{"compound": "yttrium arsenide (Y2As)", "space_group": "Cmcm", "method": "r2SCAN+rVV10", "shortest Y–As bond length [Å]": 2.86}
{"compound": "CuV(PO4)2", "space_group": "P2_1/m", "method": "DFT (r2SCAN)", "shortest P–O bond length [Å]": 1.50, "shortest Cu–O bond length [Å]": 1.87, "shortest V–O bond length [Å]": 1.89}
{"compound": "BaCaBe2(BO3)2F2", "space_group": "P-3c1", "method": "DFT (r2SCAN)", "shortest B–O bond length [Å]": 1.38, "shortest Be–F bond length [Å]": 1.61, "shortest Ca–O bond length [Å]": 2.36, "shortest Ba–F bond length [Å]": 2.74}
{"compound": "LaAgNb2O7", "space_group": "I-4m2", "method": "DFT (r2SCAN)", "shortest Nb–O bond length [Å]": 1.79, "shortest Ag–O bond length [Å]": 2.34, "shortest La–O bond length [Å]": 2.67}
{"compound": "CaPd6Au5 intermetallic", "space_group": "Immm", "method": "DFT (r2SCAN)", "shortest Pd–Au bond length [Å]": 2.76, "shortest Ca–Pd bond length [Å]": 2.87}
{"compound": "AgMoTeO6", "space_group": "P-31c", "method": "DFT (r2SCAN)", "shortest Te–O bond length [Å]": 1.95, "shortest Mo–O bond length [Å]": 1.97, "shortest Ag–O bond length [Å]": 2.50}
{"compound": "Mg8CuIn2 intermetallic", "space_group": "Immm", "method": "DFT (r2SCAN)", "shortest Mg–Cu bond length [Å]": 2.58, "shortest Mg–In bond length [Å]": 3.00, "closest Mg–Mg contact distance [Å]": 3.06}
{"compound": "indium vanadium molybdenum oxide (InVMo2O8)", "space_group": "P-3m1", "method": "r2SCAN+U", "shortest Mo–O bond length [Å]": 1.72, "shortest V–O bond length [Å]": 1.99, "shortest In–O bond length [Å]": 2.92}
{"compound": "barium tantalum molybdenum oxide (Ba2TaMoO6)", "space_group": "Fm-3m", "method": "r2SCAN+U", "shortest Ta–O bond length [Å]": 1.99, "shortest Mo–O bond length [Å]": 2.12, "shortest Ba–O bond length [Å]": 2.91}
{"compound": "lanthanum palladium germanide (LaPd3Ge)", "space_group": "Cmcm", "method": "DFT (r2SCAN)", "shortest Pd–Ge bond length [Å]": 2.43, "shortest La–Pd bond length [Å]": 3.01}
{"compound": "copper indium germanide (Cu4InGe)", "space_group": "F-43m", "method": "DFT (r2SCAN)", "closest Cu–Cu contact distance [Å]": 2.47, "shortest Cu–Ge bond length [Å]": 2.90, "shortest Cu–In bond length [Å]": 2.90}
{"compound": "Rb4HI3", "space_group": "P2/c", "method": "r2SCAN+rVV10", "shortest Rb–H bond length [Å]": 3.26, "shortest Rb–I bond length [Å]": 3.50}
{"compound": "VMo2Al intermetallic", "space_group": "P4_2/mmc", "method": "DFT (r2SCAN)", "closest V–V contact distance [Å]": 2.42, "closest Mo–Mo contact distance [Å]": 2.44, "shortest Mo–Al bond length [Å]": 2.71}
{"compound": "La3Pt8Sn3 intermetallic", "space_group": "C2/m", "method": "DFT (r2SCAN)", "shortest Pt–Sn bond length [Å]": 2.61, "closest Pt–Pt contact distance [Å]": 2.70, "shortest La–Pt bond length [Å]": 2.99}
{"compound": "Ba9Al4 intermetallic", "space_group": "I4/m", "method": "DFT (r2SCAN)", "shortest Ba–Al bond length [Å]": 3.51}
{"compound": "Rb3MoO4", "space_group": "Pmn21", "method": "r2SCAN+U+rVV10", "shortest Mo–O bond length [Å]": 1.83, "shortest Rb–O bond length [Å]": 2.69}
{"compound": "Ca2YbSbO6", "space_group": "Pc", "method": "DFT (r2SCAN)", "shortest Sb–O bond length [Å]": 1.97, "shortest Yb–O bond length [Å]": 2.20, "shortest Ca–O bond length [Å]": 2.23}
{"compound": "NaTl", "space_group": "Fd-3m", "method": "DFT (r2SCAN)", "closest Na–Na contact distance [Å]": 3.24, "closest Tl–Tl contact distance [Å]": 3.24}
{"compound": "NpH4I5", "space_group": "P1", "method": "r2SCAN+rVV10", "closest H–H contact distance [Å]": 0.75, "shortest Np–H bond length [Å]": 2.63, "closest I–I contact distance [Å]": 2.85, "shortest Np–I bond length [Å]": 2.95}
{"compound": "C32H26N2", "space_group": "P-1", "method": "r2SCAN+rVV10", "shortest C–H bond length [Å]": 1.08, "shortest C–N bond length [Å]": 1.30, "closest C–C contact distance [Å]": 1.38}
{"compound": "NiPdAgIn intermetallic", "space_group": "F-43m", "method": "DFT (r2SCAN)", "shortest Ni–Ag bond length [Å]": 2.72, "shortest Ni–In bond length [Å]": 2.72, "shortest Pd–Ag bond length [Å]": 2.72}
{"compound": "Ti4Sn2CO", "space_group": "P-3m1", "method": "DFT (r2SCAN)", "shortest Ti–O bond length [Å]": 2.10, "shortest Ti–C bond length [Å]": 2.15, "shortest Ti–Sn bond length [Å]": 2.92}
{"compound": "Sn4Te3Se", "space_group": "Cmmm", "method": "r2SCAN+rVV10", "shortest Sn–Se bond length [Å]": 3.05, "shortest Sn–Te bond length [Å]": 3.12}
{"compound": "yttrium cobalt boride (YCo2B2)", "space_group": "C2/c", "method": "DFT (r2SCAN)", "closest B–B contact distance [Å]": 1.80, "shortest Co–B bond length [Å]": 2.00, "shortest Y–B bond length [Å]": 2.69}
{"compound": "C24H46Cl2P2Pt", "space_group": "P-1", "method": "r2SCAN+rVV10", "shortest C–H bond length [Å]": 1.09, "shortest C–P bond length [Å]": 1.83, "shortest Pt–P bond length [Å]": 2.31, "shortest Pt–Cl bond length [Å]": 2.32}
{"compound": "mercury gallium protactinium bromide (HgGaPaBr6)", "space_group": "P-31c", "method": "r2SCAN+rVV10", "shortest Pa–Br bond length [Å]": 2.72, "shortest Ga–Br bond length [Å]": 3.03, "shortest Hg–Br bond length [Å]": 3.40}
{"compound": "Tl5ICl4", "space_group": "C2/m", "method": "r2SCAN+rVV10", "shortest Tl–Cl bond length [Å]": 3.07, "shortest Tl–I bond length [Å]": 3.43}
{"compound": "lanthanum ruthenium germanide (La3Ru2Ge4)", "space_group": "C2/m", "method": "DFT (r2SCAN)", "shortest Ru–Ge bond length [Å]": 2.45, "shortest La–Ge bond length [Å]": 3.11}
{"compound": "europium molybdenum oxide (Eu3MoO6)", "space_group": "R-3", "method": "DFT (r2SCAN)", "shortest Mo–O bond length [Å]": 2.00, "shortest Eu–O bond length [Å]": 2.35}
{"compound": "ScZrCoPt intermetallic", "space_group": "F-43m", "method": "DFT (r2SCAN)", "shortest Sc–Co bond length [Å]": 2.83, "shortest Sc–Pt bond length [Å]": 2.83, "shortest Zr–Co bond length [Å]": 2.83}
{"compound": "Y3Mg7Ir4 intermetallic", "space_group": "C2/m", "method": "DFT (r2SCAN)", "shortest Mg–Ir bond length [Å]": 2.61, "shortest Y–Ir bond length [Å]": 2.90}
{"compound": "copper arsenide (Cu11As3)", "space_group": "Amm2", "method": "DFT (r2SCAN)", "closest Cu–Cu contact distance [Å]": 2.53, "shortest Cu–As bond length [Å]": 2.56}